Calculated properties

## cubic CdTe, Hᵢ center, charge +1, C3v symmetry, local vibrational mode: the 2nd highest of 2, a bend or wag of H across its bond to Te, 2-fold degenerate
HSE06 at r²SCAN's lattice results
harmonic frequency calculated in the 64-atom host supercell with one k-point: 319 cm⁻¹

## an isolated pair of neutral Re and Au atoms, lowest electronic state found, classical scattering by the repulsive part of the potential, by centre-of-mass energy
scalar-relativistic r²SCAN results
remark: not checked against measurements
cross section for momentum transfer at an energy of 100 eV: 5.53 Å²
cross section for momentum transfer at an energy of 300 eV: 3.71 Å²
cross section for momentum transfer at an energy of 1000 eV: 2.24 Å²
cross section for momentum transfer at an energy of 3000 eV: 1.32 Å²

## freestanding (100)-oriented monoclinic ZrO₂ (P21/c) thin film with a thickness of 2 cation layers, adsorbate-free
HSE06 on r²SCAN+rVV10 geometries results
remark: not checked against measurements
surface energy (mean of both faces): 1.49 J/m2
energy above the bulk monoclinic (P21/c) polymorph: 1286.5 meV per cation
magnitude of the vacuum-level offset between the two faces: 0.00 eV

## V_O in a-InGaZnO₄ (cooling rate 3 K/ps), Δμ = 0 relative to ½O₂, EF = CBM, sample 6 with 168 atoms
DD-PBE0 results
remark: a learned potential made the glass; not checked against measurements
ΔEf(min) + ΔEm(long-range) for charge state +2: 4.50 eV

## pristine molybdenum (110) substrate, surface Mo atom (bonded to H and 10 Mo, and to C and Ga of the adsorbate; 0.1 Å above the adsorbate-free surface's top heavy atom; one of 2 alike) beside intact adsorbed GaEt3, areal coverage of 0.89 per square nanometer
r²SCAN on r²SCAN+rVV10 geometries results
remark: at best metastable, as a reacted form is lower
Bader atomic charge q(Mo) in the electronic ground state: 0.15 e
Bader charge on core-ionised Mo, counting the hole's positive charge: -0.31 e

## H2S adsorbed on bare Cu(111), coverage 1.14 per nm², intact
r²SCAN+rVV10 results
shortest S-Cu bond length between adsorbate and surface: 2.36 Å
largest change in S-H bond length on adsorption: 0.008 Å

## gaseous SiMe2Cl, name: chlorodimethylsilicon
ωB97M-V//ωB97X-D3(BJ) results
AEA: 1.60 eV

## amorphous indium zinc oxide with an atomic In:Zn ratio of 2:1, O atom (bonded to 4 In; 2.92 Å from the defect) at an O vacancy (charge 0; the missing O was bonded to 3 In; nearest metals In at 1.4 Å, In at 2.1 Å, In at 2.4 Å, In at 3.3 Å and In at 3.3 Å)
LAK on r²SCAN geometries results
remark: such values missed their lab check; a learned potential made the glass
¹⁷O QCC (C_Q): 1.93 MHz

## polar orthorhombic (Pca21) HfO2 with Dy on 12.5% of the cation sites and compensating vacancies on 3.12% of the O sites, stress-free, one quasi-random Hf28Dy4O62 cell, lowest unconstrained path found for polarization reversal in 32 formula units
HSE06 on r²SCAN+rVV10 geometries results
remark: not checked against measurements
energy barrier for polarization reversal: 35.1 meV per formula unit

## amorphous HfO₂ surface with an OH density of 6.7 nm⁻², MoCl5 adsorbed on a full inhibitor layer of butylphosphonic acid (bound by BuPO3H2 + OH* → PC4H10O3* + H2O; 3.3 per nm²), in-plane cell area 1.19 nm²
optB88-vdW//r²SCAN+rVV10 results
remark: not checked against measurements; one patch of a glass that a learned potential made; the adsorbed precursor has a lower state, perhaps behind a barrier
molecular E_ads, negative for exothermic adsorption: -0.76 eV

## gaseous SiH2Br, name: bromosilyl radical
ωB97X-D3(BJ) results
Si–H distance (center to ligand): 1.484 Å
Si–Br distance: 2.211 Å
θ(Br–Si–H): 108 deg
H–Si–H angle: 111 deg

## Ru (P63/mmc), free-standing 1.71 nm thick (0001) film, 8 atomic layers, with 7.9 F atoms/nm² adsorbed in an ordered layer on the top face, 300 K, current along [1-100]
r2SCAN results
remark: not checked against measurements
ballistic conductance per unit width for a Fermi level shift of -0.2 eV: 30.3 G₀/nm
ballistic conductance per unit width for a Fermi level shift of -0.1 eV: 30.6 G₀/nm
ballistic conductance per unit width for a Fermi level shift of +0.1 eV: 30.3 G₀/nm
ballistic conductance per unit width for a Fermi level shift of +0.2 eV: 31.8 G₀/nm

## h-BN-like GaN with 33.3% La substitution on the cation sublattice, layers constrained to be planar, lattice-matched in plane to wurtzite (0001), biaxially strained by +3%, one SQS supercell (Ga₃₂La₁₆N₄₈)
HSE06 on r²SCAN+rVV10 geometries results
remark: this method missed its lab check
theoretical band-gap energy (counting any defect levels): 2.10 eV

## aqueous half-reaction [MoCl3(OH)(H2O)2] + H⁺ + e⁻ ⇌ [MoCl3(H2O)3]
ωB97M-V/SMD//B3LYP-D4 with no outer waters results
remark: this method missed its lab check; the method's mean absolute error on like measurements is 0.49 V
standard reduction potential on the SHE scale: 0.56 V

## crystalline Si(110) with a nitrided SiO₂ overlayer, Si atom (bonded to 3 O at 1.61 to 1.64 Å and 1 N at 1.74 Å; 4.3 Å into the amorphous SiO2 from the interface) in a stack
HSE06 ΔSCF results
remark: atoms' shifts narrowly missed their lab check; one small model of the interface; the frozen core made Si's shifts 12% too large in test molecules; includes this model's interface dipole
Si 2p core-electron binding energy shift (ΔCEBE), with the average inside the silicon set to zero: 3.59 eV

## bare (001) face of TiSi₂ in the C54 structure (Strukturbericht notation), reaction MoOF4 → MoOF3* + F*, 1.57 nm² supercell, gas pressure 10 Pa
transition-state theory on rev-vdW-DF2//r²SCAN+rVV10 results
remark: this method missed its lab check on sticking probabilities; a lower, reacted state exists; an upper limit; no saddle was found; the slab has a lower form
log10 of the probability of reaction per gas-surface collision at 250 °C: 0.0

## neutral Mg atom interacting with a neutral Os atom in vacuum, most stable electronic state found, E = 0 for the dissociated atoms
scalar-relativistic MP2 results
remark: not checked against measurements; lacks spin-orbit coupling, which matters here
interaction energy at a separation of 1 Å: 108.6 eV
interaction energy at a separation of 1.1 Å: 69.33 eV
interaction energy at a separation of 1.2 Å: 44.71 eV
interaction energy at a separation of 1.3 Å: 29.45 eV
interaction energy at a separation of 1.4 Å: 20.03 eV
interaction energy at a separation of 1.5 Å: 13.41 eV

## gas-phase reaction ZrCl3(OEt) → ZrCl3(OH) + C2H4
transition-state theory on r²SCAN-D4//PBE0-D3(BJ) results
remark: not checked against measurements
log10(k∞/s⁻¹) at 200 °C: -12.9
log10(k∞/s⁻¹) at 300 °C: -8.3
log10(k∞/s⁻¹) at 400 °C: -5.0

## H-terminated Si(110), reaction AsH3(g) + H* → AsH2* + H2(g) (exchange with a surface group; the two bonds swap partners) at a surface Si atom, in-plane supercell area 1.25 nm²
HSE06-D3(BJ)//r²SCAN+rVV10 results
remark: not checked against measurements
energy barrier measured from the adsorbed state: 2.07 eV
energy of the transition state above the separated reactants: 1.86 eV
ΔE‡_rev (adsorbed products): 2.40 eV
overall activation energy, largest rise from any state to a later one, with desorption included: 2.07 eV

## a-Si₃N₄ surface bearing 4.3 NH₂ groups and 4.3 NH groups per nm², bis(2,4-dimethylpentadienyl)ruthenium adsorbed on a full inhibitor layer of acetylacetone (enol) (bound by Hacac + NH2* → C5H7O2* + NH3; 3.4 per nm²), less one molecule per cell,, in-plane cell area 1.16 nm²
rev-vdW-DF2//r²SCAN+rVV10 results
remark: not checked against measurements; one patch of a glass that a learned potential made; the slab has a lower form
molecular E_ads, negative for exothermic adsorption: -0.80 eV

## Cu2O (Pn-3m), F on O's site
r2SCAN results
Q_Bader(F), q = +1: -0.75 e
Q_Bader(F), q = 0: -0.78 e
Q_Bader(F), q = -1: -0.81 e

## 12.5 cat% Y-doped polar orthorhombic ZrO₂ (Pca21) with charge-compensating vacancies on 3.12% of the oxygen sites and dopants sequentially filling neighboring cation layers perpendicular to the c axis, 0 GPa, relaxed Zr₂₈Y₄O₆₂ supercell, single domain, 1-axis on the long axis, 3-axis on the polarization vector as defined from cubic fluorite
r²SCAN+rVV10 results
remark: not checked against measurements; the polar phase is strongly distorted
second-order elastic constant C44: 62 GPa
second-order elastic constant C55: 58 GPa
second-order elastic constant C66: 78 GPa

## SiHI2 adsorbed on Si-terminated tetragonal MoSi2(112) precovered with 12.1 O per nm², 1.24 nm² cell
rev-vdW-DF2 results
remark: this method missed its lab check on clean surfaces; the surface itself rearranges; the layer has a lower arrangement that the search missed; may include a further rebuilding of the surface
formation energy relative to HI(g), SiH₄(g) and H₂(g): -2.09 eV

## Cl on O's site in amorphous In-Ga-Zn oxide (In:Ga:Zn = 1:4:1), at an O site originally bonded to Ga at 1.83 Å, Ga at 1.92 Å, Ga at 2.15 Å, Fermi level at the conduction band minimum, against ½Cl2 and ½O2
HSE06 (relaxed in HSE06) results
remark: a learned potential made the glass; not checked against measurements; one site in one model
energy required to form the defect in charge state +1: 2.32 eV